Simulation summary

Crystal & Symmetry & Case & Method & Remark & Highest optical phonon frequency at Γ [cm-1] \\
\hline
SnSi$_2$Ge$_3$ & Imm2 & uniaxially strained by -1% along [001] & DFT (PBEsol) & without LO-TO splitting & 402 \\
TaMoN2 & P-3m1 & - & MACE-MPA-0 (machine-learned potential) & without LO-TO splitting & 533 \\
Mg2SiGeO6 & R3 & - & PET-OMat-S (machine-learned potential) & without LO-TO splitting & 713 \\
Hf2CN & P4/mmm & - & DFT (PBE) & without LO-TO splitting & 538 \\